Calculated properties

When the (0001) face of NbMo2 [P-3m1] (8.4 Å slab) is calculated with DFT-PBE, the density of states within about 0.2 eV of the Fermi level is 0.984 states/eV per atom.
When vanadium incorporated on the chromium sublattice in lithium chromate (Li2CrO4) [Cmcm] (V doping level: 25%) is calculated with DFT-r2SCAN, the lattice constant a is 5.643 Å, the lattice constant b is 8.510 Å, the lattice constant c is 6.257 Å, the mean distance from the doped site to its 4 nearest neighbours is 1.708 Å and the change in volume per atom is 0.709 %.
We ran DFT-PBEsol on the (001) face of germanium (Ge) [Cmcm] (hydrogen-terminated film, 6.6 Å thick) and found that its ionization potential is 4.32 eV.
When the (010) face of InAl3AsBi3 [Cm] (11.1 Å slab) is calculated with DFT (LDA), the ionization potential is 4.70 eV.